- InF3(01-12), ligand transfer F* + AlCl2(CH3) → Cl* + AlFCl(CH3), which hands Cl to a top In atom (originally bonded to 6 F), 1.17 nm² cell: r2SCAN+rVV10 (remark: the path is probably at a poor site) length of the Cl–In bond formed in the reaction, in the product geometry 2.55 Å